First-principles data

Task: estimate the r2SCAN+U result for PdVF6 (P2/m).
Answer: total magnetic moment per atom 0.0 μB per atom

Q: What does DFT-PBE give for the samarium zirconium fluoride SmZrF7 (P21) (remark: 4f moments left out)?
A: The total magnetic moment per atom is 0.0 μB per atom.

Task: estimate the r2SCAN+U+rVV10 result for the cesium nickel manganese chloride Cs2NiMnCl6 (P4/mmm).
Answer: total magnetic moment per atom 0.0 μB per atom

Task: estimate the DFT-PBE result for LiCaSn intermetallic (P-6m2).
Answer: total magnetic moment per atom 0.0 μB per atom

Q: What does DFT (r2SCAN) give for Sc3Al intermetallic (P63/mmc)?
A: The total magnetic moment per atom is 0.4 μB per atom.

Q: What does DFT (r2SCAN) give for the mercury aluminum fluoride HgAlF5 (Immm)?
A: The total magnetic moment per atom is 0.0 μB per atom.

Task: estimate the DFT (r2SCAN) result for the barium tin nitride BaSnN2 (R-3m).
Answer: total magnetic moment per atom 0.0 μB per atom

Task: estimate the DFT (r2SCAN) result for BaMn2SbP (I4mm).
Answer: total magnetic moment per atom 0.0 μB per atom